First-principles data

formula  case  functional  formation energy (E_F = E_g/2) [eV]
chalcopyrite CdSiSb₂  In replacing Cd, growth conditions giving the lowest defect formation energy  r²SCAN+rVV10 with HSE06 band edges  0.48